Calculated properties

Crystal; Space group; System; Method; Remark; Average outward displacement of the defect's nearest neighbors [Å]; Greatest distance moved by any host atom [Å]
B6P5As; Cm; neutral phosphorus monovacancy (site 4 of 5), 36 atoms/cell; r2SCAN meta-GGA; -; 0.141; 0.176
MgTe; F-43m; neutral Mg vacancy, 32-atom cell; DFT (PBE); -; -0.163; 0.163
Mo3NbSe8; Pmm2; neutral selenium monovacancy (site 3 of 4), 24 atoms/cell; r²SCAN+D3(BJ); -; -0.030; 0.043
Li8P2BrCl; P2/m; neutral Cl-on-P antisite (site 2 of 2), 24-atom cell; DFT (PBEsol); -; 0.259; 0.772
CoNi3Si8; Cmmm; neutral Si vacancy (next to 2 Co, 2 Ni and 6 Si), 24-atom cell; DFT (PBEsol); -; -0.007; 0.063
CuAu-ordered InGaP2; P-4m2; neutral P-on-In antisite, 32-atom cell; DFT (PBEsol); -; -0.111; 0.130
CdPtY; I4mm; neutral antisite platinum on the cadmium sublattice, 27 atoms/cell; DFT (PBEsol); -; 0.009; 0.340
ZnMgO2; P3m1; neutral antisite magnesium on the zinc sublattice, 36 atoms/cell; DFT (PBE); -; -0.021; 0.036
AlGaIn4Sb6; Pm; neutral antisite antimony on the indium sublattice (site 4 of 4), 24 atoms/cell; r2SCAN meta-GGA; -; 0.106; 0.202
orthorhombic perovskite potassium niobium oxide; -; neutral oxygen monovacancy (5-fold site), 30 atoms/cell; r2SCAN meta-GGA; -; 0.052; 0.150
Sc4InN5; C2/m; neutral N vacancy (next to 2 In and 4 Sc), 30-atom cell; DFT (PBE); -; 0.049; 0.139
MoTiN2; P-6m2; neutral molybdenum monovacancy, 36 atoms/cell; DFT (PBE); -; 0.132; 0.252
ZnPbS2; P6_3mc; neutral lead monovacancy, 32 atoms/cell; rev-vdW-DF2; -; -0.217; 0.223
wurtzite zinc(II) selenide; P6_3mc; neutral zinc monovacancy, 36 atoms/cell; DFT (PBEsol); -; -0.149; 0.173
CuAu-ordered AlGaN2; -; neutral nitrogen monovacancy, 32 atoms/cell; DFT (PBE); -; -0.037; 0.104
Pt3CoO6; Cmmm; neutral platinum monovacancy (4-fold site), 30 atoms/cell; DFT (PBEsol); not the ground state; 0.009; 0.310
Al4Sr; I4/mmm; neutral strontium monovacancy, 45 atoms/cell; r2SCAN meta-GGA; -; -0.032; 0.060
GaAl3N4; P3m1; neutral Al vacancy (site 1 of 3), under +3% of biaxial strain in the (0001) plane, 32-atom cell; DFT (PBEsol); -; 0.229; 0.238
cubic barium manganese trioxide; -; neutral barium monovacancy, 40 atoms/cell; DFT (PBEsol); -; 0.016; 0.091
In3P2As; P3m1; neutral antisite phosphorus on the arsenic sublattice, 24 atoms/cell; DFT (PBEsol); -; -0.057; 0.073
PdPtSi2; Pmc2_1; neutral antisite palladium on the silicon sublattice (next to 4 Pd, 2 Pt and 2 Si), 32 atoms/cell; DFT (PBE); -; 0.074; 0.289
NbVO4; I4_1md; neutral antisite niobium on the vanadium sublattice, 36 atoms/cell; r2SCAN meta-GGA; -; -0.025; 0.169
Zr2Ti3N5; R-3m; neutral Ti vacancy (site 1 of 2), 40-atom cell; r2SCAN meta-GGA; -; 0.099; 0.113
W3MoSSe7; P3m1; neutral Se vacancy (site 4 of 7), 36-atom cell; PBE+D3(BJ); -; -0.080; 0.090
Al3InN4; Pm-3m; neutral Al-on-In antisite, 32-atom cell; DFT (PBEsol); -; -0.113; 0.113
In4AsP3; P-43m; neutral antisite indium on the arsenic sublattice, 32 atoms/cell; r2SCAN meta-GGA; -; 0.126; 0.126
Sn2AuPd3; P-3m1; neutral gold monovacancy, 36 atoms/cell; DFT (PBEsol); -; -0.026; 0.270
InScN2; R-3m; neutral nitrogen monovacancy (next to 3 In and 3 Sc), 32 atoms/cell; r2SCAN meta-GGA; -; 0.036; 0.086
CdTe; I-4m2; neutral Cd vacancy, under +0.75% of biaxial strain in the (001) plane, 32-atom cell; DFT (PBEsol); -; -0.287; 0.287
GeSi2N4; I-42d; neutral N vacancy, 28-atom cell; DFT (PBE); -; -0.063; 0.102
In3GaSe4; P3m1; neutral In-on-Ga antisite (site 2 of 2), 48-atom cell; PBE+D3(BJ); -; 0.145; 0.146
SnGe; P3m1; neutral tin monovacancy (site 2 of 4), 32 atoms/cell; DFT (PBE); -; -0.448; 0.458